{"formula": "single iron adatom at the B-type step edge, with its triangular microfacet, on zinc (0001)", "xc": "PBEsol", "remark": "the same calculation in r2SCAN+rVV10 missed its lab check on barriers; the adatom is metastable, as it's lower once it enters or rearranges the surface; it may sink or react before it hops", "hopping barrier along the step's foot [eV]": 0.224}